Simulation summary

| formula | case | theory | carbon-13 contact hyperfine coupling [MHz] | dipolar part of the ¹³C hyperfine interaction, (A∥ − A_iso)/2 [MHz] | ∫(ρ↑ − ρ↓) dV over the atom's Voronoi cell [electrons] |
|---|---|---|---|---|---|
| 3C-SiC | silicon-site copper, 3C polytype, charge +1, spin 1, about C3v symmetry, nucleus: C with 3 Si at 1.89 Å and 1 Cu at 2.03 Å, 2.03 Å from the atom with the most spin | DD-PBE0 on HSE06 geometries | 1.92 | -1.37 | 0.020 |
| diamond (C) | substitutional silver dopant, charge +1, spin 1, about C3v symmetry, nucleus: C with 4 C at 1.51 to 1.56 Å and 1 Ag at 2.50 Å, 1.51 Å from the atom with the most spin, mean of 3 alike | DD-PBE0 on HSE06 geometries | -7.61 | 0.63 | -0.001 |